* Li2SiF6 in #150: r²SCAN+D3(BJ) average electron effective mass 0.66 m_0
* In2Ga4Te3Se3 in #8: rev-vdW-DF2 average electron effective mass 0.13 m_0
* As2O3 in #5, 2D sheet, 4 layers: LDA average electron effective mass 1.50 m_0
* InMnGaF6 in #149: PBEsol average electron effective mass 0.51 m_0
* Pb5S2SeTe2 in #44: PBEsol (remark: doubtful: the gap is so narrow that the bands may be inverted) average electron effective mass 0.12 m_0
* SrPbCa2Zn2S6 in #38: PBEsol average electron effective mass 0.43 m_0
* Te2Se in #186, 2D sheet, 1 layer: r²SCAN+D4 average electron effective mass 0.11 m_0
* Na2Pb2S3 in C2/m: BLYP average electron effective mass 0.50 m_0